Calculated properties

At the MACE-MPA-0 (machine-learned potential) level, Ca substituting for Sr in Sr2Cu4GeAs3 (space group C222) (1 in 6) shows a ΔE_sub of 0.13 eV.

At the mBEEF level, Mn substituting for Ir in Ca2IrRh3 (space group R-3m) (1 in 4) (remark: doubtful: it includes the strain energy of another functional's geometry) shows a ΔE_sub of -0.27 eV.

At the r2SCAN+D3(BJ)-ATM+SOC level, Ge substituting for P (site 2 of 2) in Al3PSb2 (space group P3m1) (1 in 8) shows a ΔE_sub of 1.50 eV.

At the mBEEF level, a Cl-for-S substitution in Pd2AgS3 (space group P-3m1, #164) (1 in 18) (remark: doubtful: it includes the strain energy of another functional's geometry) shows a ΔE_sub of -0.36 eV.

At the PBEsol level, a Hf-for-Zr substitution (14-fold site) in Zr5Al2Sn (space group Fmmm, #69) (1 in 20) shows a ΔE_sub of 0.13 eV.

According to TM, a Hf-for-Ti substitution in TiRhCuSn (space group F-43m, #216) (1 in 8) (remark: doubtful: it includes the strain energy of another functional's geometry) has a ΔE_sub of -0.15 eV.

According to PBEsol, an As-for-Si substitution in ilmenite-type zinc metasilicate (space group R-3, #148) (1 in 8) has a ΔE_sub of 6.11 eV.

According to PBEsol, a Ni-for-Pt substitution (10-fold site) in MoPt2Si3 (space group Pmc21, #26) (1 in 8) has a ΔE_sub of 0.48 eV.

According to MACE-MPA-0 (machine-learned potential), a P-for-S substitution in AgInGeS4 (space group I-4, #82) (1 in 20) has a ΔE_sub of 1.30 eV.

According to MACE-MPA-0 (machine-learned potential), a Ta-for-Nb substitution in TiNbRu2 (space group P4/mmm, #123) (1 in 8) has a ΔE_sub of -0.28 eV.

At the MACE-MPA-0 (machine-learned potential) level, a Ni-for-Ir substitution in VMnIr2 (space group P4/mmm, #123) (1 in 16) shows a ΔE_sub of 0.54 eV.

At the r2SCAN level, a Bi-for-Ge substitution in Sc2GeSe4 (space group I41/amd, #141) (1 in 4) shows a ΔE_sub of 0.60 eV.

At the PBEsol level, a Si-for-As substitution (site 1 of 5) in In2Al5P2As5 (space group R3m, #160) (1 in 20) shows a ΔE_sub of 1.92 eV.

At the r2SCAN+D3(BJ) level, a Rb-for-Ba substitution (5-fold site) in Ba5Al6 (space group P-6m2, #187) (1 in 15) shows a ΔE_sub of 1.06 eV.

At the r2SCAN level, a Zn-for-Ag substitution in RbAg2PS2Se2 (space group C2, #5) (1 in 8) shows a ΔE_sub of 0.49 eV.

According to MACE-MPA-0 (machine-learned potential), an In-for-Pd substitution in LaPd2Al3 (space group P6/mmm, #191) (1 in 12) has a ΔE_sub of 1.99 eV.